| Compound | Space group | Functional | Average volume per atom [Å³ per atom] |
|---|---|---|---|
| CrAsSe | P213 | r²SCAN | 19 |